| Compound | Space group | Case | Functional | Remark | Result |
|---|---|---|---|---|---|
| Y2ScPd | P4/mmm | - | r2SCAN | - | L* (CIELAB colour) 77; colour parameter a* 2; b* 8; chroma C* 8 |
| Ba4GaGe3 | Pmm2 | - | r2SCAN | - | avg. Bader vol. (Ba) 31.9 Å3; avg. Bader vol. (Ga) 34.3 Å3; avg. Bader vol. (Ge) 35.9 Å3 |
| Y3Mg3IrCuAu | P-6, no. 174 | - | r2SCAN | metallic, and in good metals electrons carry most of the heat | B/G ratio 3.09; vl 3.97 km s⁻¹; S-wave velocity VS 1.89 km s⁻¹; average sound speed v_avg 2.13 km s⁻¹; ΘD 228 K; amorphous limit of the lattice thermal conductivity 0.56 W/(m K) |
| FrFeF6 | R-3m, no. 166 | - | r2SCAN+U | - | magnetic moment per atom 0.00 Bohr magnetons per atom |
| BaSrAg2P2 | P-3m1, no. 164 | - | r2SCAN+rVV10 | - | shear elastic modulus 39.7 GPa; Young modulus 98.1 GPa; Poisson ratio 0.23; calculated density 5.73 g/cm3; bulk modulus B 59.4 GPa; universal anisotropy index A^U 0.28 |
| YPt6Ge | P4/mmm, no. 123 | - | r2SCAN | - | orbital-resolved DOS at EF for Y 4d (eV⁻¹ per Y atom) 0.086; orbital-resolved DOS at EF for Pt 5d (eV⁻¹ per Pt atom) 0.55; orbital-resolved DOS at EF for Ge 4s (eV⁻¹ per Ge atom) 0.015; orbital-resolved DOS at EF for Ge 4p (eV⁻¹ per Ge atom) 0.085 |
| CsNaPtH6 | P312, no. 149 | - | r2SCAN+SOC | - | valence-band spin-splitting energy 190 meV; conduction-band spin splitting 3 meV; SOC-induced spin-splitting parameter α (conduction band) 0.12 eV Å |
| RbTi3NbO9 | Pmn21, no. 31 | - | r2SCAN shifted to the HSE06 gap | - | photon energy hν at the 1 per micron onset of direct absorption 4.39 eV; theoretical absorption onset relative to the band gap 0.30 eV; photon energy hν at the 10 per micron onset of direct absorption 4.72 eV; absorption coefficient at 589 nm from direct transitions 0.00 per μm; ideal solar cell efficiency for a 0.5 μm thick absorber with direct absorption only 0.0 % |
| Ba2SrGa2Al3 | P63/mmc | - | r2SCAN | - | bare intraband plasma frequency ħω_p 2.89 eV; lowest-energy plasmon 10.97 eV; solar-weighted absorptance of an optically thick sample 48 %; daylight transmittance of a 10 nm film 23 %; width of the hyperbolic region 0.00 eV; mean imaginary part of the interband dielectric function from 800 to 2500 nm 21 |
| HfZrC | P3m1, no. 156 | - | r2SCAN | - | density of states at the Fermi level with spin-orbit coupling 0.55 per eV per atom; cohesive energy including spin-orbit coupling 7.12 eV atom⁻¹ |
| Ca2GeSe4 | Ama2 | - | r2SCAN+rVV10 shifted to the HSE06 gap | - | theoretical absorption onset relative to the band gap 0.74 eV; photon energy hν at the 10 per micron onset of direct absorption 3.51 eV; absorption coefficient at 589 nm from direct transitions 0.00 per μm; ideal solar cell efficiency for a 0.5 μm thick absorber with direct absorption only 2.7 % |
| Sr2BN2Br | R-3m, no. 166 | - | r2SCAN | - | B/G ratio 2.81; vl 4.40 km s⁻¹; S-wave velocity VS 2.16 km s⁻¹; average sound speed v_avg 2.43 km s⁻¹; ΘD 259 K; amorphous limit of the lattice thermal conductivity 0.62 W/(m K) |
| La3Ir2Cu3 | Cmcm, no. 63 | - | r2SCAN | - | Im ε_inter at ħω = 0.5 eV 79; Im ε_inter at ħω = 0.75 eV 44; Im ε_inter at ħω = 1 eV 32; Im ε_inter at ħω = 1.25 eV 27; Im ε_inter at ħω = 1.5 eV 23; Im ε_inter at ħω = 2 eV 21 |
| LiLa2PtO6 | P21/c, no. 14 | - | r2SCAN | - | orbital-resolved DOS at EF for La 5d (eV⁻¹ per La atom) 0.071; orbital-resolved DOS at EF for La 4f (eV⁻¹ per La atom) 0.023; orbital-resolved DOS at EF for Pt 5d (eV⁻¹ per Pt atom) 1.22; orbital-resolved DOS at EF for O 2p (eV⁻¹ per O atom) 0.32 |
| MgGe2Te3 | Immm, no. 71 | - | HSE06 | - | theoretical band gap 0.45 eV |
| Ti6Ni5Pd | C2/m, no. 12 | - | r2SCAN | - | enthalpy of formation -0.38 eV atom⁻¹ |
| LaPtCuAl5 | Imm2, no. 44 | - | r2SCAN | - | worst-axis ρ0λ 20.3 ×10⁻¹⁶ Ω m² |
| Y4AgZn3 | R-3m, no. 166 | - | r2SCAN | - | enthalpy of formation -0.37 eV atom⁻¹ |
| Ba3Mg2Ag7 | R-3m, no. 166 | - | r2SCAN | - | theoretical band gap 0.00 eV |
| La2Co | R-3m | - | r2SCAN | - | λ at the reflectance dip 700 nm; reflectance R(λ_dip) 54 % |
| Cu2InAlSe4 | I-42m, no. 121 | - | r2SCAN | - | hole effective mass in the ab plane 0.70 m0; mh* along c 0.96 m0 |
| Hg2TeS | R3m | - | r2SCAN+rVV10 | - | avg. Bader charge (Hg) 0.37 e; avg. Bader charge (Te) -0.16 e; avg. Bader charge (S) -0.59 e |
| HfSe | Pnma, no. 62 | - | r2SCAN | - | enthalpy of formation -1.23 eV atom⁻¹ |
| CuZrF6·4H2O | P21/c | - | r2SCAN+rVV10 | - | mean atomic volume 9.8 Å³/atom |
| Fe3Pd12Au | P4/mmm | - | r2SCAN | - | orbital-resolved DOS at EF for Fe 3d (eV⁻¹ per Fe atom) 0.36; orbital-resolved DOS at EF for Pd 4d (eV⁻¹ per Pd atom) 0.63; orbital-resolved DOS at EF for Au 5d (eV⁻¹ per Au atom) 0.21 |
| TiTaMo6 | P4/mmm, no. 123 | - | r2SCAN | - | Vzz at the Ti nucleus 0.19 ×10²¹ V/m²; titanium electric field gradient (EFG) asymmetry parameter 0.00; magnitude of e²qQ/h at the Ti site 1.14 MHz; max. NQR freq. (Ti) 0.244 MHz; Vzz at the Ta nucleus -1.01 ×10²¹ V/m²; tantalum electric field gradient (EFG) asymmetry parameter 0.00 |
| RbLi2PuBr6 | R3, no. 146 | - | HSE06 | - | theoretical smallest valence-to-conduction band separation at the same k-point 3.45 eV |
| AgBi2SbS5 | Cmc21, no. 36 | - | r2SCAN+rVV10 | - | me* 0.30 m0 |
| NaZn2BO4 | I-42m, no. 121 | - | HSE06 | - | theoretical band gap 4.37 eV |
| K5WO6 | C2/m, no. 12 | - | HSE06 | - | magnitude of the largest O magnetic moment within atomic spheres 0.26 μ_B |
| Fe2AuBr8 | C2/m, no. 12 | - | HSE06 | - | theoretical smallest valence-to-conduction band separation at the same k-point 1.14 eV; theoretical band gap in the presence of spin-orbit coupling 1.09 eV |
| Sr2IrZn3Ga4 | P-4m2, no. 115 | 193Ir nuclear gamma resonance (NGR) spectrum | r2SCAN | - | Ir IS vs. Ir metal 0.31 mm/s |